| Compound | Case | Method | Remark | k_t² [%] |
|---|---|---|---|---|
| wurtzite Al0.75Sc0.25N containing 4.17 at.% lutetium relative to total cations | no applied stress, one SQS realization with cell contents Al34Sc12Lu2N48 | r2SCAN+rVV10 | this method missed its lab check | 16.4 |
| wurtzite Al0.67Sc0.33N containing 16.7 at.% boron relative to total cations | no applied stress, one SQS realization with cell contents Al24Sc16B8N48 | DFT (PBEsol) | the same calculation in r2SCAN+rVV10 missed its lab check | 20.0 |
| Zn/Hf co-substituted wurtzite Al0.67Sc0.33N with cation-site fractions of 8.33% Zn and 8.33% Hf | no applied stress, one SQS realization with cell contents Al24Sc16Hf4Zn4N48 | hybrid DFT (HSE06) | the same calculation in r2SCAN+rVV10 missed its lab check; functionals disagree widely | 31.0 |
| wurtzite GaN with 2.08% Be on the cation sublattice and 2.08% O on the anion sublattice | no applied stress, one SQS realization with cell contents Ga47BeN47O | DFT (LDA) | not checked against measurements | 1.8 |
| wurtzite AlN with Zn on 16.7% of the cation sites and Zr on 16.7% of the cation sites | (0001) film at -1% biaxial strain, one quasi-random Al32Zn8Zr8N48 cell | DFT (r2SCAN) | the same calculation in r2SCAN+rVV10 missed its lab check | 8.2 |
| Zr-substituted wurtzite AlN (cation-site fraction 6.25%) with compensating cation vacancies (cation-site fraction 2.08%) | (0001) layer biaxially strained by +2%, one Al44Zr3N48 quasirandom cell, no configurational averaging | DFT (LDA) | the same calculation in r2SCAN+rVV10 missed its lab check | 20.7 |
| Na/Ga co-substituted wurtzite ZnO with cation-site fractions of 4.17% Na and 4.17% Ga | no applied stress, one SQS realization with cell contents Zn44Na2Ga2O48 | DFT (r2SCAN) | not checked against measurements | 8.0 |
| wurtzite Al0.75Sc0.25N containing 8.33 at.% lanthanum relative to total cations | no applied stress, one SQS realization with cell contents Al32Sc12La4N48 | DFT (PBEsol) | the same calculation in r2SCAN+rVV10 missed its lab check | 16.8 |
| wurtzite AlN with Ca on 4.17% of the cation sites and V on 2.08% of the cation sites | stress-free, one quasi-random Al45Ca2VN48 cell | DFT (r2SCAN) | the same calculation in r2SCAN+rVV10 missed its lab check | 6.8 |
| wurtzite AlN co-doped with 12.5% Mg and 12.5% Zr on the cation sublattice, with the dopants restricted to every other basal plane | Al36Mg6Zr6N48 cell at its equilibrium lattice parameters | DFT (r2SCAN) | the same calculation in r2SCAN+rVV10 missed its lab check | 9.6 |
| Be/Zr co-substituted wurtzite AlN with cation-site fractions of 16.7% Be and 16.7% Zr | no applied stress, one SQS realization with cell contents Al32Be8Zr8N48 | DFT (r2SCAN) | the same calculation in r2SCAN+rVV10 missed its lab check | 13.0 |
| wurtzite AlN containing 4.17 at.% dysprosium relative to total cations | no applied stress, one SQS realization with cell contents Al46Dy2N48 | DFT (PBEsol) | the same calculation in r2SCAN+rVV10 missed its lab check | 8.3 |
| B-doped wurtzite AlN (25% of cations replaced), dopants in full columns along [0001] | Al36B12N48 cell at its equilibrium lattice parameters | DFT (PBEsol) | the same calculation in r2SCAN+rVV10 missed its lab check | 5.9 |
| Mg/Ti co-substituted wurtzite GaN with cation-site fractions of 16.7% Mg and 16.7% Ti | (0001) layer biaxially strained by 0%, one Ga32Mg8Ti8N48 quasirandom cell, no configurational averaging | DFT (PBEsol) | not checked against measurements | 3.9 |
| wurtzite ZnO with La on 8.33% of the cation sites and compensating vacancies on 4.17% of the cation sites | stress-free, one quasi-random Zn42La4O48 cell | DFT (r2SCAN) | not checked against measurements | 7.3 |
| wurtzite AlN containing 16.7 at.% gadolinium relative to total cations | (0001) layer biaxially strained by -2%, one Al40Gd8N48 quasirandom cell, no configurational averaging | DFT (PBEsol) | the same calculation in r2SCAN+rVV10 missed its lab check | 4.8 |
| wurtzite GaN containing 8.33 at.% indium relative to total cations | (0001) layer biaxially strained by 0%, one Ga44In4N48 quasirandom cell, no configurational averaging | DFT (r2SCAN) | not checked against measurements | 1.6 |
| wurtzite GaN containing 4.17 at.% dysprosium relative to total cations | no applied stress, one SQS realization with cell contents Ga46Dy2N48 | DFT (r2SCAN) | not checked against measurements | 1.9 |
| Ca/Zr co-substituted wurtzite AlN with cation-site fractions of 25% Ca and 25% Zr | no applied stress, one SQS realization with cell contents Al24Ca12Zr12N48 | DFT (r2SCAN) | the same calculation in r2SCAN+rVV10 missed its lab check | 25.9 |
| Mg/Ta co-substituted wurtzite AlN with cation-site fractions of 16.7% Mg and 8.33% Ta | (0001) layer biaxially strained by +2%, one Al36Mg8Ta4N48 quasirandom cell, no configurational averaging | DFT (r2SCAN) | the same calculation in r2SCAN+rVV10 missed its lab check | 19.1 |
| wurtzite GaN with La on 16.7% of the cation sites | (0001) film at +2% biaxial strain, one quasi-random Ga40La8N48 cell | DFT (LDA) | not checked against measurements | 4.3 |
| wurtzite Zn0.67Mg0.33O with 2.08% of the anions replaced by S | no applied stress, one SQS realization with cell contents Zn32Mg16O47S | r2SCAN+rVV10 | not checked against measurements | 13.0 |
| wurtzite AlN with Y on 16.7% of the cation sites | (0001) film at -3% biaxial strain, one quasi-random Al40Y8N48 cell | DFT (r2SCAN) | the same calculation in r2SCAN+rVV10 missed its lab check | 3.6 |
| wurtzite Al0.67Sc0.33N with Si on 4.17% of the cation sites and C on 4.17% of the anion sites | stress-free, one quasi-random Al30Sc16Si2C2N46 cell | hybrid DFT (HSE06) | the same calculation in r2SCAN+rVV10 missed its lab check | 19.3 |
| wurtzite AlN containing 4.17 at.% boron relative to total cations | (0001) layer biaxially strained by 0%, one Al46B2N48 quasirandom cell, no configurational averaging | DFT (r2SCAN) | the same calculation in r2SCAN+rVV10 missed its lab check | 5.9 |
| Ga/La co-substituted wurtzite AlN with cation-site fractions of 4.17% Ga and 4.17% La | no applied stress, one SQS realization with cell contents Al44Ga2La2N48 | DFT (r2SCAN) | the same calculation in r2SCAN+rVV10 missed its lab check | 5.9 |
| wurtzite Al0.75Sc0.25N with Mg on 4.17% of the cation sites and O on 4.17% of the anion sites | stress-free, one quasi-random Al34Sc12Mg2N46O2 cell | DFT (r2SCAN) | the same calculation in r2SCAN+rVV10 missed its lab check | 16.6 |
| Ca/Ti co-substituted wurtzite Al0.67Sc0.33N with cation-site fractions of 2.08% Ca and 2.08% Ti | no applied stress, one SQS realization with cell contents Al30Sc16TiCaN48 | r2SCAN+rVV10 | this method missed its lab check | 22.8 |
| wurtzite Al0.75Sc0.25N with Ti on 8.33% of the cation sites and C on 8.33% of the anion sites | stress-free, one quasi-random Al32Sc12Ti4C4N44 cell | hybrid DFT (HSE06) | the same calculation in r2SCAN+rVV10 missed its lab check | 19.6 |
| Ca/Sn co-substituted wurtzite AlN with cation-site fractions of 12.5% Ca and 12.5% Sn | no applied stress, one SQS realization with cell contents Al36Ca6Sn6N48 | r2SCAN+rVV10 | this method missed its lab check | 7.9 |
| wurtzite GaN containing 4.17 at.% boron relative to total cations | no applied stress, one SQS realization with cell contents Ga46B2N48 | r2SCAN+rVV10 | not checked against measurements | 1.4 |
| wurtzite GaN with Ge on 6.25% of the cation sites and compensating vacancies on 2.08% of the cation sites | stress-free, one quasi-random Ga44Ge3N48 cell | r2SCAN+rVV10 | not checked against measurements | 1.8 |